Computed values

| Compound | Symmetry | System | Method | Remark | Result |
|---|---|---|---|---|---|
| TiS2I2 | P-1 | - | LDA | - | theoretical band gap E_g 0.62 eV |
| wurtzite InAs | - | - | vdW-DF3-opt1 | - | theoretical energy gap between occupied and unoccupied states 0.000 eV |
| TaCrAlC | P-6m2, No. 187 | (11-20) surface, film 4.5 angstroms in thickness | PBEsol | - | density of states within about 0.2 eV of the Fermi energy 0.666 states/eV per atom; spin polarization around the Fermi energy 1.78 %; maximum site-projected spin moment 0.160 Bohr magnetons |
| Li₂MgNi₃H₉ | P-3m1, No. 164 | - | HSEsol | - | theoretical band gap E_g 0.00 eV |
| Hf6TiN7 | I4/mmm | C substituting for N (site 3 of 4), 14.3% C | HSE06 | - | density of states within about 0.4 eV of the Fermi energy 0.269 states/eV per atom |
| Ti₃MoCu₂ | P4/mmm, No. 123 | (1 1 0) surface, film 4.4 angstroms in thickness | PBEsol | - | γ_surf 2.11 J m⁻² |
| BaSr₂Cd₆N₆ | P-31m, No. 162 | - | PET-MAD-S 1.6 (machine-learned potential) | - | average volume per atom 17.1 Å3/atom |
| NaCl-type ScS | - | - | HSE06 | - | density of states within about 0.4 eV of the Fermi energy 0.395 states/eV per atom |
| Zr4Nb4BiSb3 | Amm2 | - | PBEsol | - | density of states within about 0.4 eV of the Fermi energy 0.556 states/eV per atom; frequency of the highest optical mode at Γ in the computed cell 252.2 cm⁻¹; mixing energy relative to ZrNbSb and ZrNbBi in the I4/mmm structure 4.338 meV atom⁻¹ |
| InGaNSb | Pmn2₁, No. 31 | (1 0 0) surface, film 11.5 angstroms in thickness | MACE-MPA-0 (machine-learned potential) | - | γ_surf 0.24 J m⁻² |
| KHg4BiAs2 | P4mm | - | WC | doubtful: it relaxed to a cell whose proportions differ from the given one's by over 8% | average volume per atom 27.0 Å3/atom |
| Mg₄La₂PtAg | Amm2, No. 38 | (1 1 0) surface, film 5.8 angstroms in thickness | SCAN+rVV10 | - | density of states within about 0.2 eV of the Fermi energy 0.762 states/eV per atom |